{"compound": "Fe2Ni3", "system": "(001)-cut slab, ~13 Å thick ({110} of the parent cubic lattice), outermost Ni replaced by Pt", "method": "PBE", "average DOS within approximately ±0.2 eV of the Fermi level [states/eV per atom]": 0.939, "degree of spin polarisation around EF [%]": -63.95, "largest local spin magnetic moment μ_spin [Bohr magnetons]": 2.844}